| formula | symmetry | system | method | remark | log10 Li self-diffusivity (or upper limit) in MD simulations with a DFT-corrected force field at T = 600 K and 2% Li-site vacancy concentration [cm²/s] | log₁₀ σ_Li (ionic, 600 K, 2% of Li sites vacant, value or upper limit) [log₁₀ of S/cm] |
|---|---|---|---|---|---|---|
| Li5O2(OH) | #11 | element: Li, temperature: 600, vacancies: 2 | PET-MAD corrected by r2SCAN, by classical dynamics | an upper limit | -6.57 | -1.16 |